Al2CTe (R3m), Ga substituting for Al (4-fold site), 1 in 32 by r2SCAN meta-GGA -> substitution energy 0.52 eV
ordered MoS$_{0.5}$Se$_{0.5}$Te (P3m1), substitutional Sb impurity at the Te site (site 1 of 2), substituted fraction x = 1/8 by PET-OMAD-S (machine-learned potential) (remark: doubtful: it includes the strain energy of another functional's geometry) -> substitution energy 0.50 eV
Mg$_2$Al$_5$ (I4/mmm), substitutional Cd impurity at the Mg site, substituted fraction x = 1/10 by DFT (PBE) (remark: doubtful: it includes the strain energy of another functional's geometry) -> substitution energy 0.20 eV
Sb4Se3Te3 (P-1), Si substituting for Sb (site 1 of 2), 1 in 12 by PET-OMAD-S (machine-learned potential) (remark: doubtful: it includes the strain energy of another functional's geometry) -> substitution energy 0.54 eV
MoSeTe (P-6m2), As substituting for Te, 1 in 8 by DFT-LDA (remark: doubtful: it includes the strain energy of another functional's geometry) -> substitution energy 0.52 eV
TiTaCN (R3m), substitutional Sb impurity at the Ta site, substituted fraction x = 1/7 by DFT (PBEsol) -> substitution energy 6.13 eV
MoAl$_5$ (C2/c), substitutional Pb impurity at the Al site (next to 10 Al and 2 Mo), substituted fraction x = 1/30 by r2SCAN meta-GGA -> substitution energy 2.65 eV
Nb$_2$Cr$_2$CN (P4mm), substitutional W impurity at the Nb site (next to 4 C and 1 N), substituted fraction x = 1/8 by r2SCAN meta-GGA -> substitution energy 1.13 eV